[DFT (PBEsol)] Co₂Ni₅ (Immm), +1% uniaxial strain along [100]: V/N = 10.4 Å³ per atom